First-principles data

| compound | symmetry | system | method | result | observed |
|---|---|---|---|---|---|
| LaLuO3 | Pnma | (100) surface, 9.0 Å film | PBE | calculated band-gap energy 3.13 eV | bulk LaLuO3 (perovskite, Pnma): optical gap = 5.6 eV |
| hexagonal WPb2 | P6222 | - | PBE | average volume per atom 22.8 A^3/atom | - |
| monoclinic Ga5AlN6 | Cm | - | SevenNet-l3i5 (machine-learned potential) | enthalpy of formation -0.66 eV/atom | - |
| orthorhombic GeC3 | Imm2 | (100) surface, d_slab = 5.7 Å | PBEsol | electron work function 5.12 eV | - |